Formula, Symmetry, Theory, Result
PtY2Zn3, Pmm2, r2SCAN, dNN(Zn–Zn) 2.49 Å; closest Pt–Zn contact distance 2.58 Å; closest Y–Pt contact distance 3.01 Å
CsLaMgSe3, Cmcm, r²SCAN+rVV10, closest Mg–Se contact distance 2.54 Å; closest La–Se contact distance 3.01 Å; closest Cs–Se contact distance 3.66 Å
NbO5V, P21/c, r2SCAN, closest V–O contact distance 1.67 Å; closest Nb–O contact distance 1.87 Å
AuHf2Si2, P4/mbm, r2SCAN, dNN(Si–Si) 2.32 Å; closest Au–Si contact distance 2.62 Å; closest Hf–Si contact distance 2.69 Å